Simulation summary

| crystal | symmetry | system | functional | remark | average electron effective mass [mₑ] |
|---|---|---|---|---|---|
| hexagonal Zn4ScAlO7 | P6_3/mmc | - | mBJ | - | 0.43 |
| tetragonal Cu6TaVTe8 | P-4m2 | - | r2SCAN | - | 1.26 |
| orthorhombic CS2 (carbon disulfide) | Pnma | - | HSE06+D3 | - | 1.53 |
| rhombohedral C5N4 | R3c | +3% biaxial strain in the (11-20) plane | r2SCAN+rVV10 | doubtful | 2.12 |